Calculated properties

We ran r²SCAN + SOC on C9H10N4O3 (space group P-1) and found that its energy separation of the spin-split valence bands is 0.00 meV, its α (VB spin splitting) is 0.00 eV Å, its spin splitting Δ_CB is 0.00 meV and its linear spin-splitting coefficient of the conduction band is 0.00 eV Å.
We ran r²SCAN + SOC on LiCs₂AsBr₆ (space group Fm3̄m) and found that its energy separation of the spin-split valence bands is 0.00 meV, its α (VB spin splitting) is 0.00 eV Å, its spin splitting Δ_CB is 0.00 meV and its linear spin-splitting coefficient of the conduction band is 0.00 eV Å.
We ran r²SCAN + SOC on Nb₃Rb₂O₅Cl₇ (space group C2/c) and found that its energy separation of the spin-split valence bands is 0.00 meV, its α (VB spin splitting) is 0.00 eV Å, its spin splitting Δ_CB is 0.00 meV and its linear spin-splitting coefficient of the conduction band is 0.00 eV Å.
When Na5PaS5 (space group C2/m) is calculated with r²SCAN + SOC, the energy separation of the spin-split valence bands is 0.00 meV, the α (VB spin splitting) is 0.00 eV Å, the spin splitting Δ_CB is 0.00 meV and the linear spin-splitting coefficient of the conduction band is 0.00 eV Å.
When InYTe₂ (space group P3m1) is calculated with r²SCAN + SOC, the energy separation of the spin-split valence bands is 160 meV, the α (VB spin splitting) is 1.0 eV Å, the spin splitting Δ_CB is 7 meV and the linear spin-splitting coefficient of the conduction band is 0.12 eV Å.
We ran r²SCAN + SOC on NH4AgMoSe4 (space group P1) and found that its energy separation of the spin-split valence bands is 37 meV, its α (VB spin splitting) is 0.27 eV Å, its spin splitting Δ_CB is 2 meV and its linear spin-splitting coefficient of the conduction band is 0.07 eV Å.
When CaHfS₃O₁₂ (space group R3c) is calculated with r²SCAN + SOC, the energy separation of the spin-split valence bands is 0.00 meV and the spin splitting Δ_CB is 0.00 meV.
When ZrCeSe₄ (space group C2/m) is calculated with r²SCAN + SOC, the energy separation of the spin-split valence bands is 0.00 meV, the α (VB spin splitting) is 0.00 eV Å, the spin splitting Δ_CB is 0.00 meV and the linear spin-splitting coefficient of the conduction band is 0.00 eV Å.
When Bi₂InNaCs₂ (space group Ibam) is calculated with r²SCAN + SOC, the energy separation of the spin-split valence bands is 0.00 meV, the α (VB spin splitting) is 0.00 eV Å, the spin splitting Δ_CB is 0.00 meV and the linear spin-splitting coefficient of the conduction band is 0.00 eV Å.
We ran r²SCAN + SOC on kotoite-type cadmium orthoborate and found that its energy separation of the spin-split valence bands is 0.00 meV, its α (VB spin splitting) is 0.00 eV Å, its spin splitting Δ_CB is 0.00 meV and its linear spin-splitting coefficient of the conduction band is 0.00 eV Å.
When Ba5PdSe4 (space group I4/mmm) is calculated with r²SCAN + SOC, the energy separation of the spin-split valence bands is 0.00 meV, the α (VB spin splitting) is 0.00 eV Å, the spin splitting Δ_CB is 0.00 meV and the linear spin-splitting coefficient of the conduction band is 0.00 eV Å.
We ran r²SCAN + SOC on CsRbUO4 (space group I4mm) and found that its energy separation of the spin-split valence bands is 0.00 meV, its α (VB spin splitting) is 0.07 eV Å and its spin splitting Δ_CB is 0.00 meV.
When CuFr₂H₃ (space group C2/c) is calculated with r²SCAN + SOC, the energy separation of the spin-split valence bands is 0.00 meV, the α (VB spin splitting) is 0.00 eV Å, the spin splitting Δ_CB is 0.00 meV and the linear spin-splitting coefficient of the conduction band is 0.00 eV Å.
We ran r²SCAN + SOC on C12H15BN2 (space group P21/m) and found that its energy separation of the spin-split valence bands is 0.00 meV, its α (VB spin splitting) is 0.00 eV Å, its spin splitting Δ_CB is 0.00 meV and its linear spin-splitting coefficient of the conduction band is 0.00 eV Å.
We ran r²SCAN + SOC on ScBa₃As₃ (space group P2₁/c) and found that its energy separation of the spin-split valence bands is 0.00 meV, its α (VB spin splitting) is 0.00 eV Å, its spin splitting Δ_CB is 0.00 meV and its linear spin-splitting coefficient of the conduction band is 0.00 eV Å.
When C₁₂H₉F₆N₄P (space group P2₁) is calculated with r²SCAN + SOC, the energy separation of the spin-split valence bands is 0.00 meV and the spin splitting Δ_CB is 0.00 meV.
When C16H12Cl2HgN4O2 (space group P-1) is calculated with r²SCAN + SOC, the energy separation of the spin-split valence bands is 0.00 meV, the α (VB spin splitting) is 0.00 eV Å, the spin splitting Δ_CB is 0.00 meV and the linear spin-splitting coefficient of the conduction band is 0.00 eV Å.
We ran r²SCAN + SOC on C₁₃H₁₄N₂O₂ (space group P1̄) and found that its energy separation of the spin-split valence bands is 0.00 meV, its α (VB spin splitting) is 0.00 eV Å, its spin splitting Δ_CB is 0.00 meV and its linear spin-splitting coefficient of the conduction band is 0.00 eV Å.
We ran r²SCAN + SOC on Rb2Li3F5 (space group Ibam) and found that its energy separation of the spin-split valence bands is 0.00 meV, its α (VB spin splitting) is 0.00 eV Å, its spin splitting Δ_CB is 0.00 meV and its linear spin-splitting coefficient of the conduction band is 0.00 eV Å.
We ran r²SCAN + SOC on C₇H₁₅NO₄ (space group P2₁) and found that its energy separation of the spin-split valence bands is 1 meV and its spin splitting Δ_CB is 0.00 meV.
When C₁₂H₁₄ClN₅O₂S (space group P1̄) is calculated with r²SCAN + SOC, the energy separation of the spin-split valence bands is 0.00 meV, the α (VB spin splitting) is 0.00 eV Å, the spin splitting Δ_CB is 0.00 meV and the linear spin-splitting coefficient of the conduction band is 0.00 eV Å.
We ran r²SCAN + SOC on K₂H₂Po (space group C2/c) and found that its energy separation of the spin-split valence bands is 0.00 meV, its α (VB spin splitting) is 0.00 eV Å, its spin splitting Δ_CB is 0.00 meV and its linear spin-splitting coefficient of the conduction band is 0.00 eV Å.
When Tl3OCl (space group P63/mmc) is calculated with r²SCAN + SOC, the energy separation of the spin-split valence bands is 0.00 meV, the α (VB spin splitting) is 0.00 eV Å, the spin splitting Δ_CB is 0.00 meV and the linear spin-splitting coefficient of the conduction band is 0.00 eV Å.
We ran r²SCAN + SOC on RbPaWO6 (space group Imma) and found that its energy separation of the spin-split valence bands is 0.00 meV, its α (VB spin splitting) is 0.00 eV Å, its spin splitting Δ_CB is 0.00 meV and its linear spin-splitting coefficient of the conduction band is 0.00 eV Å.
When AuFrSe₂ (space group P4/mbm) is calculated with r²SCAN + SOC, the energy separation of the spin-split valence bands is 0.00 meV, the α (VB spin splitting) is 0.00 eV Å, the spin splitting Δ_CB is 0.00 meV and the linear spin-splitting coefficient of the conduction band is 0.00 eV Å.
When Pb3O2Br2 (space group Pnma) is calculated with r²SCAN + SOC, the energy separation of the spin-split valence bands is 0.00 meV, the α (VB spin splitting) is 0.00 eV Å, the spin splitting Δ_CB is 0.00 meV and the linear spin-splitting coefficient of the conduction band is 0.00 eV Å.
We ran r²SCAN + SOC on Au₃P₁₁ (space group Cm) and found that its energy separation of the spin-split valence bands is 10 meV, its α (VB spin splitting) is 0.30 eV Å and its spin splitting Δ_CB is 17 meV.
We ran r²SCAN + SOC on K₂TeSe₂ (space group Cmc2₁) and found that its energy separation of the spin-split valence bands is 1 meV and its spin splitting Δ_CB is 14 meV.
We ran r²SCAN + SOC on Ca₃Rb₄Cl₁₀ (space group I4/mmm) and found that its energy separation of the spin-split valence bands is 0.00 meV, its α (VB spin splitting) is 0.00 eV Å, its spin splitting Δ_CB is 0.00 meV and its linear spin-splitting coefficient of the conduction band is 0.00 eV Å.
We ran r²SCAN + SOC on ScCoBa₃O₆ (space group R3̄c) and found that its energy separation of the spin-split valence bands is 0.00 meV, its α (VB spin splitting) is 0.00 eV Å, its spin splitting Δ_CB is 0.00 meV and its linear spin-splitting coefficient of the conduction band is 0.00 eV Å.
We ran r²SCAN + SOC on HgCu₂SiSeS₃ (space group Cm) and found that its energy separation of the spin-split valence bands is 4 meV, its α (VB spin splitting) is 0.16 eV Å, its spin splitting Δ_CB is 2 meV and its linear spin-splitting coefficient of the conduction band is 0.23 eV Å.
When ZrCaCl₆ (space group P3̄1c) is calculated with r²SCAN + SOC, the energy separation of the spin-split valence bands is 0.00 meV, the α (VB spin splitting) is 0.00 eV Å, the spin splitting Δ_CB is 0.00 meV and the linear spin-splitting coefficient of the conduction band is 0.00 eV Å.